optB88-vdW//r²SCAN+rVV10 predicts that dimethylbis(methylcyclopentadienyl)hafnium adsorbed on amorphous HfO2 with 6.7 OH per nm² (1.19 nm² cell) (remark: not checked against measurements; crowded by its periodic images; one patch of a glass that a learned potential made) has a molecular ΔE_ads (negative for binding) of -1.53 eV. r²SCAN+rVV10 predicts that Mo(CO)6 adsorbed on a full inhibitor layer of (dimethylamino)trimethylsilane (bound by SiMe3(NMe2) + H* → SiC3H9* + C2H7N; 2.8 per nm²) on a-SiO2 (4.1 OH/nm²) (1.45 nm² cell) (remark: not checked against measurements; one patch of a glass that a learned potential made; the slab has a lower form) has a molecular ΔE_ads (negative for binding) of -0.55 eV. HSE06-D3(BJ)//r²SCAN+rVV10 predicts that HfCl4 adsorbed on a full inhibitor layer of trimethoxy(propyl)silane (bound by Si(nPr)(OMe)3 + H* → SiC5H13O2* + CH4O; 1.6 per nm²), less one molecule per cell, on a-Ta2O5 (4.7 OH/nm²) (1.27 nm² cell) (remark: not checked against measurements; one patch of a glass that a learned potential made; the slab has a lower form) has a molecular ΔE_ads (negative for binding) of -1.94 eV. r²SCAN+rVV10 gives HfCl4 adsorbed on a full inhibitor layer of butanal (bound by butanal + H* → C4H9O*; 3.0 per nm²), less one molecule per cell, on hydroxylated m-ZrO2(-111) with 4.5 × 10¹⁴ bridging OH/cm² (1.33 nm² cell) (remark: not checked against measurements; includes a rearrangement of the surface) a molecular ΔE_ads (negative for binding) of -2.94 eV. rev-vdW-DF2//r²SCAN+rVV10 predicts that HfCl4 adsorbed on (0001) surface of ruthenium with all fcc hollow sites occupied by hydrogen atoms (1.01 nm² cell) (remark: not checked against measurements) has a molecular ΔE_ads (negative for binding) of -0.40 eV. rev-vdW-DF2//r²SCAN+rVV10 predicts that bis(tert-butylimido)bis(dimethylamido)molybdenum adsorbed on clean (001) surface of C54-TiSi2 (1.57 nm² cell) (remark: not checked against measurements; includes a rearrangement of the surface; the adsorbed molecule has a nearly broken bond; the slab has a lower form) has a molecular ΔE_ads (negative for binding) of -3.39 eV. HSE06-D3(BJ)//r²SCAN+rVV10 gives tris(cyclopentadienyl)lanthanum adsorbed on a-Si3N4 with 4.3 NH2/nm² and 4.3 NH/nm² (1.16 nm² cell) (remark: not checked against measurements; one patch of a glass that a learned potential made; the slab has a lower form) a molecular ΔE_ads (negative for binding) of -1.73 eV. RPBE//r²SCAN+rVV10 predicts that ethanol adsorbed on clean W(110) (1.13 nm² cell) (remark: not checked against measurements) has a molecular ΔE_ads (negative for binding) of -0.25 eV.